Simulation summary

Task: estimate the OFR2 result for LiFeTi2O6 in R3 (remark: not the ground state).
Answer: largest on-site spin moment 3.961 μ_B

Q: What does HSE06 give for lead replacing bismuth (Pb_Bi) (4-fold site) in Ba2Pd4SbBi3 in C222 (1 out of 9)?
A: The DOS within ~0.4 eV of E_F is 0.434 states/eV per atom.

Task: estimate the SOGGA result for a (010)-oriented surface of CrLaSe3 in Pnma (film 5.9 angstroms in thickness).
Answer: workfunction 4.72 eV

Q: What does optPBE-vdW give for a neutral Ni-on-Ta antisite in Ta2Pd9Ni in P4/mmm (48-atom cell)?
A: The DOS within ~0.4 eV of E_F is 0.821 states/eV per atom, the DOS spin polarization near E_F is -23.89 %, the net spin magnetic moment per cell is 3.744 μ_B and the largest on-site spin moment is 0.785 μ_B.

Task: estimate the HSE06 result for gadolinium replacing uranium (Gd_U) in UCs2Br6 in Fm-3m (1 out of 4) (remark: doubtful: the cells may be in different spin or electronic states, so their differences needn't come from the stated change).
Answer: computed maximum bandgap in the neighbourhood of the Fermi energy 1.726 eV

Task: estimate the r2SCAN result for Sb substituting for Ge (site 4 of 6) in SnGe11 in C2 (1 in 22).
Answer: a 8.636 Å, lattice constant b 8.672 Å, c-axis lattice parameter 7.097 Å, average distance from the dopant site to its 4 nearest neighbors 2.746 Å and ΔV/V (per-atom volumes) 2.386 %

Task: estimate the r2SCAN+rVV10 result for yttrium replacing zirconium (Y_Zr) in CuNiZrSi2 in I-4m2 (1 out of 5).
Answer: DOS within ~0.4 eV of E_F 0.306 states/eV per atom

Task: estimate the MACE-MPA-0 (machine-learned potential) result for a (11-20)-oriented surface of Ni2CoV3Si3 in P3m1 (film 3.7 angstroms in thickness).
Answer: surface energy σ 1.64 J/m2

Q: What does r2SCAN give for GaRu2 in P2_1/m?
A: The DOS within ~0.4 eV of E_F is 0.751 states/eV per atom.

Q: What does PBEsol give for a (101)-oriented surface of CuAg2 in P4/nmm (film 8.2 angstroms in thickness)?
A: The surface energy σ is 1.27 J/m2.

Q: What does PBEsol give for antimony replacing bismuth (Sb_Bi) in BiSnAg4 in F-43m (1 out of 4)?
A: The DOS within ~0.4 eV of E_F is 0.320 states/eV per atom.

Task: estimate the vdW-DF-cx result for Cu2AuTi in Fm-3m.
Answer: bulk modulus 171 GPa

Task: estimate the r2SCAN result for a neutral Sn vacancy (site 2 of 3) in Mg4Pd2Sn5 in P2/m (33-atom cell).
Answer: DOS within ~0.4 eV of E_F 0.337 states/eV per atom

Task: estimate the mBEEF result for β-MoB2.
Answer: DOS within ~0.4 eV of E_F 0.286 states/eV per atom

Task: estimate the r2SCAN result for Sb substituting for As in InGa3P3As in R3m (1 in 4).
Answer: substitution energy E_sub 1.16 eV

Task: estimate the PBEsol result for a film, in (100) orientation, of ZrPdSb2 (thickness: approx. 8 Å, indexing: ordered cell, substitution: As for outermost Sb) (remark: doubtful).
Answer: DOS within ~0.2 eV of E_F 0.733 states/eV per atom

Task: estimate the PBEsol result for Na substituting for Co in hcp Co in P63/mmc (1 in 36).
Answer: DOS within ~0.4 eV of E_F 1.013 states/eV per atom, DOS spin polarization near E_F -47.74 %, net spin magnetic moment per cell 55.45 μ_B and largest on-site spin moment 1.659 μ_B

Task: estimate the r2SCAN result for titanium replacing vanadium (Ti_V) (site 2 of 3) in V2Se3 in Cm (1 out of 12).
Answer: net spin magnetic moment per cell 23 μ_B and largest on-site spin moment 2.351 μ_B

Q: What does MACE-MPA-0 (machine-learned potential) give for Pd3PtSe8 in R-3?
A: The Θ_D (elastic) is 220.3 K.

Q: What does r2SCAN+SOC give for a (110)-oriented surface of SrBaSi in F-43m (film 8.2 angstroms in thickness) (remark: doubtful)?
A: The workfunction is 2.68 eV.

Q: What does LDA give for In2Ba3P4 in C2/m (remark: doubtful: it includes the strain energy of another functional's geometry)?
A: The heat of formation is -0.83 eV atom⁻¹.

Task: estimate the LDA result for the (010) surface of InAl3P2As2 in Cm (6.0 Å film).
Answer: EA 5.04 eV

Task: estimate the optB88-vdW result for the (010) surface of Na2TiNi2S4 in C2/m (5.2 Å film).
Answer: net spin moment 0.25 μB per atom

Task: estimate the r2SCAN result for Hf substituting for Zr (next to 6 P) in Zr4P3S in R-3m (1 in 16) (remark: doubtful: the cells may differ in a second way, such as a distortion that only some of them made, so their differences needn't come from the stated change).
Answer: a 3.732 Å, c-axis lattice parameter 36.84 Å and ΔV/V (per-atom volumes) -0.188 %

Q: What does HISS+SOC give for a (010)-oriented surface of BiBa2KO5 in Immm (film 12.9 angstroms in thickness)?
A: The EA is 3.09 eV.

Task: estimate the r2SCAN result for a (110)-oriented surface of CrW2TiN2 in P4mm (film 6.3 angstroms in thickness).
Answer: mean distance to the closest neighbouring atom 2.042 Å, distance between the top and bottom atomic planes of the slab 4.543 Å and minimum atomic pair distance r_min 1.954 Å

Q: What does r2SCAN+SOC give for a (10-10)-oriented surface of RuB in P6_3/mmc (film 12.3 angstroms in thickness) (remark: doubtful: it includes the strain energy of another functional's geometry)?
A: The surface energy σ is 2.20 J/m2.

Q: What does SG4 give for a sheet of Ga2S3?
A: The computed maximum bandgap in the neighbourhood of the Fermi energy is 1.911 eV and the computed HOMO-LUMO gap is 1.911 eV.

Task: estimate the SOGGA result for Ga2AgAu2Sc in P-3m1.
Answer: DOS within ~0.2 eV of E_F 0.484 states/eV per atom

Q: What does PET-OMAD-S (machine-learned potential) give for AgMg5Ba6 in Cmmm?
A: The heat of formation is -0.05 eV atom⁻¹.

Task: estimate the r2SCAN result for a neutral Te vacancy in Ni2InTe in Pbcm (32-atom cell, from the pure elements).
Answer: defect formation enthalpy ΔH_f 2.39 eV

Task: estimate the PBEsol result for a neutral vacancy on the silver sublattice (V_Ag) in Al2AgTe4 in P-42m (supercell of 28 atoms).
Answer: DOS within ~0.4 eV of E_F 0.216 states/eV per atom